Compound  Case  Theory  Remark  log10 θ_eq of the intact molecule at 250 °C, neglecting reactions
non-crystalline HfO2 with 6.7 surface OH groups per square nanometer  tris(methylcyclopentadienyl)yttrium adsorbed on a full inhibitor layer of aniline (bound by aniline + OH* → C6H6N* + H2O; 4.2 per nm²), less one molecule per cell,, surface cell area 1.19 nm², p = 10 Pa  transition-state theory on r2SCAN+rVV10  not checked against measurements; one patch of a glass that a learned potential made; with estimated vibrations  -5.7